Crystal  Theory  Arithmetic mean of the Voigt and Reuss shear moduli [GPa]  Modulus of elasticity (Hill average) [GPa]  C$_{11}$ [GPa]  C$_{12}$ [GPa]  C$_{44}$ [GPa]
K2PtCl6-type rubidium hexachlorotitanate(IV)  BLYP  5.59  14.47  17.52  8.69  6.56